Simulation summary

Ba2HgMoO6 (I4/m, No. 87); HSE06 (remark: doubtful: two programs disagree under PBEsol); calculated direct gap Eg,dir: 3.327 eV
Ba2BiSb3Se8 (Cm, No. 8); r2SCAN50; calculated direct gap Eg,dir: 3.080 eV